formula & system & theory & remark & result \\
\hline
melt-quenched amorphous InGaZnO₄ (quench rate 3 K/ps) & O atom (bonded to 3 In and 1 Ga; 3.25 Å from the defect) at an O vacancy holding one H (charge +1; as H on metal; the missing O was bonded to 2 In and 1 Ga; nearest metals Ga at 1.9 Å, In at 2.0 Å, In at 2.4 Å, Ga at 3.3 Å and Zn at 3.4 Å) & LAK on r2SCAN geometries & such values missed their lab check; a learned potential made the glass & ¹⁷O quadrupole coupling C_Q (eQV_zz/h) 4.47 MHz \\
amorphous In-Ga-Zn-O (In:Ga:Zn = 2:2:1) & O atom (bonded to 3 Ga; 2.74 Å from the defect) at interstitial H (charge +1; as a hydroxyl; nearest metals Ga at 2.5 Å, In at 2.7 Å, Ga at 2.8 Å, Zn at 2.8 Å and In at 2.9 Å) & DFT (r2SCAN) & such values missed their lab check; a learned potential made the glass & ¹⁷O quadrupole coupling C_Q (eQV_zz/h) -2.81 MHz; quadrupole asymmetry parameter η 0.66 \\
amorphous In-Ga-Zn-O (In:Ga:Zn = 1:1:2) & O atom (bonded to 2 In and 2 Zn; 3.15 Å from the defect) at an O vacancy holding one H (charge -1; as H on metal; the missing O was bonded to 2 In and 2 Zn; nearest metals Zn at 1.6 Å, In at 1.9 Å, Zn at 2.3 Å, In at 2.8 Å and Zn at 3.5 Å) & LAK on r2SCAN geometries & such values missed their lab check; a learned potential made the glass; metals trap two of the electrons, and in HSE06 such forms are almost never as stable as charge +1 & ¹⁷O quadrupole coupling C_Q (eQV_zz/h) 1.44 MHz \\
amorphous ternary oxide containing indium and gallium in a mole ratio of 2 to 1 & O atom (bonded to 1 In and 2 Ga; to 2 In and 2 Ga without the defect; 3.77 Å from the defect) at interstitial H (charge +1; as a hydroxyl; nearest metals In at 2.4 Å, In at 2.6 Å, In at 2.7 Å, In at 2.7 Å and Ga at 2.9 Å) & DFT (r2SCAN) & such values missed their lab check; a learned potential made the glass & ¹⁷O quadrupole coupling C_Q (eQV_zz/h) 4.44 MHz; quadrupole asymmetry parameter η 0.53 \\
amorphous In-Ga oxide (In:Ga = 1:1) & O atom (bonded to 2 In and 2 Ga; 2.73 Å from the defect) at an O vacancy holding two H (charge 0; as two H on metals; the missing O was bonded to 1 In and 2 Ga; nearest metals Ga at 1.8 Å, In at 2.1 Å, Ga at 2.9 Å, Ga at 3.0 Å and Ga at 3.3 Å) & DFT (r2SCAN) & such values missed their lab check; a learned potential made the glass; includes a lasting rearrangement of the glass & ¹⁷O quadrupole coupling C_Q (eQV_zz/h) -2.67 MHz; quadrupole asymmetry parameter η 0.42 \\
amorphous In-Ga-Zn-O (In:Ga:Zn = 1:3:2) & O atom (bonded to 2 Ga and 1 Zn; 2.85 Å from the defect) at an O vacancy holding one H (charge -1; as H on metal; the missing O was bonded to 3 Ga; nearest metals Ga at 1.6 Å, Ga at 1.8 Å, Ga at 2.1 Å, Ga at 3.4 Å and Ga at 3.6 Å) & HSE06 on r2SCAN geometries & such values missed their lab check; a learned potential made the glass; metals trap two of the electrons, and in HSE06 such forms are almost never as stable as charge +1 & ¹⁷O quadrupole coupling C_Q (eQV_zz/h) 4.89 MHz \\
amorphous ternary oxide containing gallium and zinc in a mole ratio of 5 to 1 & O atom (bonded to 3 Ga; 2.78 Å from the defect) at interstitial H (charge -1; as H on metal; nearest metals Ga at 1.7 Å, Ga at 2.0 Å, Ga at 2.5 Å, Zn at 2.9 Å and Ga at 3.1 Å) & HSE06 on r2SCAN geometries & such values missed their lab check; a learned potential made the glass; usually not the lowest form at this charge & ¹⁷O quadrupole coupling C_Q (eQV_zz/h) 6.32 MHz \\
amorphous In-Ga-Zn-O (In:Ga:Zn = 5:1:3) & O atom (bonded to 2 In and 1 Zn; to 1 In and 2 Zn without the defect; 2.67 Å from the defect) at interstitial H (charge -1; as H on metal; nearest metals Zn at 1.7 Å, In at 1.9 Å, In at 2.9 Å, Zn at 3.1 Å and In at 3.5 Å) & LAK on r2SCAN geometries & such values missed their lab check; a learned potential made the glass; usually not the lowest form at this charge; includes a lasting rearrangement of the glass & ¹⁷O quadrupole coupling C_Q (eQV_zz/h) 4.32 MHz \\
amorphous ternary oxide containing indium and zinc in a mole ratio of 5 to 1 & O atom (bonded to 4 In and 1 Zn at 2.12 to 2.41 Å), quenched sample no. 1, free of defects & r2SCAN with semicore states & such values missed their lab check; a learned potential made the glass; the sign means little, as η is near 1 & ¹⁷O quadrupole coupling C_Q (eQV_zz/h) -1.25 MHz \\
amorphous In-Ga-Zn-O (In:Ga:Zn = 1:1:4) & O atom (bonded to 1 Ga and 3 Zn; 2.62 Å from the defect) at an O vacancy (charge 0; the missing O was bonded to 1 Ga and 3 Zn; nearest metals Zn at 1.5 Å, Ga at 1.6 Å, Zn at 2.2 Å, Zn at 2.6 Å and Zn at 2.8 Å) & LAK on r2SCAN geometries & such values missed their lab check; a learned potential made the glass; includes a lasting rearrangement of the glass & ¹⁷O quadrupole coupling C_Q (eQV_zz/h) -3.56 MHz \\
amorphous In-Ga-Zn-O (In:Ga:Zn = 2:1:2) & O atom (of a hydroxyl; neighbours Zn at 2.11 Å (which has 4 O), In at 2.28 Å (5 O), In at 2.46 Å (5 O); H at 0.985 Å; 0.99 Å from the defect) at an O vacancy holding two H (charge +2; as one H on metal and a hydroxyl; the missing O was bonded to 1 In, 1 Ga and 2 Zn; nearest metals Zn at 1.8 Å, Zn at 2.0 Å, Ga at 2.2 Å, In at 2.9 Å and Zn at 3.3 Å) & HSE06 on r2SCAN geometries & such values missed their lab check; a learned potential made the glass & ¹⁷O quadrupole coupling C_Q (eQV_zz/h) -4.75 MHz; quadrupole asymmetry parameter η 0.52 \\
amorphous In₂O₃ & O atom (bonded to 3 In at 2.06 to 2.08 Å), quenched sample no. 2, free of defects & HSE06 on r2SCAN geometries & such values missed their lab check; a learned potential made the glass & ¹⁷O quadrupole coupling C_Q (eQV_zz/h) 5.37 MHz \\
amorphous In-Zn oxide (In:Zn = 1:1) & O atom (bonded to 3 In and 1 Zn at 1.92 to 2.41 Å), defect-free, quenched sample 4 & DFT (r2SCAN) & such values missed their lab check; a learned potential made the glass & ¹⁷O quadrupole coupling C_Q (eQV_zz/h) 3.34 MHz; quadrupole asymmetry parameter η 0.07 \\
amorphous In-Ga-Zn-O (In:Ga:Zn = 3:1:2) & O atom (bonded to 2 In and 1 Zn at 1.92 to 2.10 Å), quenched sample no. 1, free of defects & r2SCAN with semicore states & such values missed their lab check; a learned potential made the glass & ¹⁷O quadrupole coupling C_Q (eQV_zz/h) 4.10 MHz \\
amorphous Ga₂O₃ & O atom (bonded to 3 Ga; 2.68 Å from the defect) (the higher in coupling of 2 such) at an O vacancy holding one H (charge -1; as H on metal; the missing O was bonded to 3 Ga; nearest metals Ga at 1.6 Å, Ga at 1.6 Å, Ga at 2.1 Å, Ga at 3.3 Å and Ga at 3.4 Å) & HSE06 on r2SCAN geometries & such values missed their lab check; a learned potential made the glass; metals trap two of the electrons, and in HSE06 such forms are almost never as stable as charge +1 & ¹⁷O quadrupole coupling C_Q (eQV_zz/h) 6.81 MHz \\
amorphous In-Ga-Zn oxide (In:Ga:Zn = 3:1:1) & O atom (bonded to 3 In and 1 Zn; 2.90 Å from the defect) at an O vacancy holding one H (charge +1; as H on metal; the missing O was bonded to 3 In and 1 Ga; nearest metals Ga at 1.7 Å, In at 2.3 Å, In at 2.6 Å, In at 2.7 Å and In at 3.3 Å) & DFT (r2SCAN) & such values missed their lab check; a learned potential made the glass & ¹⁷O quadrupole coupling C_Q (eQV_zz/h) 1.98 MHz; quadrupole asymmetry parameter η 0.21 \\
amorphous ternary oxide containing indium and zinc in a mole ratio of 1 to 3 & O atom (bonded to 1 In and 2 Zn; to 1 In and 3 Zn without the defect; 2.56 Å from the defect) at interstitial H (charge -1; as a hydroxyl; nearest metals Zn at 2.2 Å, Zn at 2.4 Å, Zn at 2.4 Å, In at 2.6 Å and Zn at 2.7 Å) & DFT (r2SCAN) & such values missed their lab check; a learned potential made the glass; it may ionize in a larger cell; metals trap two of the electrons, and in HSE06 such forms are almost never as stable as charge +1; includes a lasting rearrangement of the glass & ¹⁷O quadrupole coupling C_Q (eQV_zz/h) 4.09 MHz; quadrupole asymmetry parameter η 0.27 \\
amorphous In-Ga-Zn-O (In:Ga:Zn = 1:2:1) & O atom (bonded to 1 In and 2 Ga; 2.79 Å from the defect) at interstitial H (charge -1; as a hydroxyl; nearest metals Ga at 2.3 Å, In at 2.5 Å, Ga at 2.6 Å, In at 2.8 Å and Ga at 2.9 Å) & DFT (r2SCAN) & such values missed their lab check; a learned potential made the glass; it may ionize in a larger cell; metals trap two of the electrons, and in HSE06 such forms are almost never as stable as charge +1; includes a lasting rearrangement of the glass & ¹⁷O quadrupole coupling C_Q (eQV_zz/h) 5.68 MHz; quadrupole asymmetry parameter η 0.26 \\
amorphous In-Ga-Zn-O (In:Ga:Zn = 5:1:6) & O atom (bonded to 3 In and 1 Zn; 3.89 Å from the defect) at an O vacancy holding two H (charge +2; as one H on metal and a hydroxyl; the missing O was bonded to 1 In and 3 Zn; nearest metals Zn at 1.8 Å, In at 2.0 Å, Zn at 2.4 Å, Zn at 2.4 Å and In at 3.6 Å) & HSE06 on r2SCAN geometries & such values missed their lab check; a learned potential made the glass; includes a lasting rearrangement of the glass & ¹⁷O quadrupole coupling C_Q (eQV_zz/h) 2.83 MHz \\
amorphous In-Ga-Zn-O (In:Ga:Zn = 4:2:3) & O atom (bonded to 2 In and 1 Ga; 3.24 Å from the defect) at an O vacancy holding two H (charge +2; as one H on metal and a hydroxyl; the missing O was bonded to 2 In and 2 Ga; nearest metals Ga at 1.8 Å, Ga at 2.2 Å, In at 2.4 Å, In at 2.5 Å and Zn at 3.5 Å) & HSE06 on r2SCAN geometries & such values missed their lab check; a learned potential made the glass & ¹⁷O quadrupole coupling C_Q (eQV_zz/h) 4.56 MHz \\
amorphous In-Ga-Zn oxide (In:Ga:Zn = 10:1:1) & O atom (bonded to 3 In; 3.52 Å from the defect) at an O vacancy (charge 0; the missing O was bonded to 3 In; nearest metals In at 1.9 Å, In at 2.0 Å, In at 2.3 Å, In at 3.5 Å and In at 3.8 Å) & DFT (r2SCAN) & such values missed their lab check; a learned potential made the glass; it may ionize in a larger cell & ¹⁷O quadrupole coupling C_Q (eQV_zz/h) 5.24 MHz; quadrupole asymmetry parameter η 0.42 \\
amorphous In-Ga-Zn-O (In:Ga:Zn = 2:1:1) & O atom (bonded to 2 In, 1 Ga and 1 Zn; 2.81 Å from the defect) at interstitial H (charge +1; as a hydroxyl; nearest metals In at 2.6 Å, Ga at 2.6 Å, In at 2.6 Å, Ga at 2.6 Å and In at 2.9 Å) & LAK on r2SCAN geometries & such values missed their lab check; a learned potential made the glass; includes a lasting rearrangement of the glass & ¹⁷O quadrupole coupling C_Q (eQV_zz/h) -1.66 MHz \\
amorphous In-Ga-Zn-O (In:Ga:Zn = 1:3:6) & O atom (bonded to 1 In and 4 Zn; to 4 Zn without the defect; 2.93 Å from the defect) at an O vacancy (charge +2; the missing O was bonded to 2 Ga and 1 Zn; nearest metals Ga at 1.8 Å, Zn at 2.0 Å, Ga at 2.7 Å, Zn at 3.0 Å and Zn at 3.5 Å) & HSE06 on r2SCAN geometries & such values missed their lab check; a learned potential made the glass; includes a lasting rearrangement of the glass & ¹⁷O quadrupole coupling C_Q (eQV_zz/h) 2.37 MHz \\
amorphous ternary oxide containing indium and gallium in a mole ratio of 1 to 5 & O atom (bonded to 1 In and 3 Ga at 1.91 to 2.37 Å), quenched sample no. 1, free of defects & DFT (r2SCAN) & such values missed their lab check; a learned potential made the glass & ¹⁷O quadrupole coupling C_Q (eQV_zz/h) -1.56 MHz; quadrupole asymmetry parameter η 0.15 \\
amorphous In-Ga-Zn oxide (In:Ga:Zn = 3:2:1) & O atom (bonded to 2 In and 1 Ga; 3.34 Å from the defect) at interstitial H (charge -1; as a hydroxyl; nearest metals Zn at 2.3 Å, Ga at 2.5 Å, In at 2.7 Å, In at 2.7 Å and In at 2.7 Å) & DFT (r2SCAN) & such values missed their lab check; a learned potential made the glass; it may ionize in a larger cell; metals trap two of the electrons, and in HSE06 such forms are almost never as stable as charge +1; includes a lasting rearrangement of the glass & ¹⁷O quadrupole coupling C_Q (eQV_zz/h) 5.38 MHz; quadrupole asymmetry parameter η 0.60 \\
amorphous In-Ga-Zn-O (In:Ga:Zn = 2:3:1) & O atom (bonded to 2 In and 1 Ga; 3.89 Å from the defect) at interstitial H (charge -1; as H on metal; nearest metals Ga at 1.5 Å, Ga at 1.9 Å, Ga at 3.1 Å, Ga at 3.6 Å and In at 3.8 Å) & HSE06 on r2SCAN geometries & such values missed their lab check; a learned potential made the glass; usually not the lowest form at this charge; includes a lasting rearrangement of the glass & ¹⁷O quadrupole coupling C_Q (eQV_zz/h) 4.24 MHz \\
amorphous ternary oxide containing indium and zinc in a mole ratio of 2 to 1 & O atom (bonded to 3 In and 2 Zn; 3.85 Å from the defect) at interstitial H (charge +1; as a hydroxyl; nearest metals Zn at 2.3 Å, In at 2.6 Å, In at 2.7 Å, In at 2.8 Å and In at 2.8 Å) & HSE06 on r2SCAN geometries & such values missed their lab check; a learned potential made the glass & ¹⁷O quadrupole coupling C_Q (eQV_zz/h) 2.25 MHz \\
amorphous ternary oxide containing indium and gallium in a mole ratio of 3 to 1 & O atom (bonded to 3 In and 1 Ga at 1.85 to 2.30 Å), quenched sample no. 4, free of defects & DFT (r2SCAN) & such values missed their lab check; a learned potential made the glass & ¹⁷O quadrupole coupling C_Q (eQV_zz/h) 2.36 MHz; quadrupole asymmetry parameter η 0.78 \\
amorphous ternary oxide containing indium and gallium in a mole ratio of 1 to 2 & O atom (bonded to 3 Ga; to 1 In and 2 Ga without the defect; 2.89 Å from the defect) at an O vacancy (charge 0; the missing O was bonded to 1 In and 2 Ga; nearest metals Ga at 1.4 Å, Ga at 2.0 Å, In at 2.1 Å, Ga at 3.4 Å and Ga at 3.4 Å) & LAK on r2SCAN geometries & such values missed their lab check; a learned potential made the glass & ¹⁷O quadrupole coupling C_Q (eQV_zz/h) 6.01 MHz \\